{"formula": "6-atom Re cluster on the β-Si3N4(10-10) surface terminated by 4.5 NH2 and 4.5 NH per nm²", "case": "putative global minimum, unreacted with the surface", "xc": "rev-vdW-DF2", "remark": "the same calculation in r2SCAN+rVV10 missed its lab check; may include a change of the surface itself", "binding energy per atom against isolated adatoms (positive if bound) [eV]": 4.64, "energy per atom relative to the bulk metal [eV]": 2.86, "binding energy per atom against free atoms (positive if bound) [eV]": 5.23}
{"formula": "titanium cluster (n = 2) on a bare monoclinic-phase HfO2(-111) substrate", "case": "putative global minimum, unreacted with the surface", "xc": "HSE06+D3(BJ)//r2SCAN+rVV10", "remark": "the same calculation in r2SCAN+rVV10 missed its lab check; rests on an intact structure that is metastable against reacting with the surface", "binding energy per atom against isolated adatoms (positive if bound) [eV]": 0.42, "energy to detach one atom as an isolated adatom [eV]": 0.85, "binding energy per atom against free atoms (positive if bound) [eV]": 3.07}